* the second transition state in the aqueous cleavage of the Mo-O bond of MoO2(OH)-OMoO2OH (a cluster model of MoO3) by H2PO4⁻, 3 further explicit waters, etchant at 1 mol/L, a path on which the metal first binds the new group; at this point: H transfer: ωB97M-V/SMD//B3LYP-D4 Mo-O Wiberg bond order (bond to the leaving group) 0.27, intrinsic atomic orbital charge on the central Mo 1.89 e, intrinsic atomic orbital charge on the leaving O -0.87 e